{"compound": "Mg-La-Y-Ir compound Mg3LaY2Ir3", "space_group": "#38", "system": "(010) surface, 6.3 Å thick", "method": "PBEsol", "DOS within ~0.2 eV of EF [states/eV per atom]": 0.526}
{"compound": "Ir-Cu compound IrCu", "space_group": "#59", "method": "PET-OMat-S (machine-learned potential)", "mean atomic volume [A^3/atom]": 13.5}
{"compound": "La4CoBiSb", "space_group": "Amm2", "method": "AM05", "mean atomic volume [A^3/atom]": 28.9}
{"compound": "Zr2I5Br", "space_group": "Amm2", "method": "rev-vdW-DF2", "mean atomic volume [A^3/atom]": 36.7}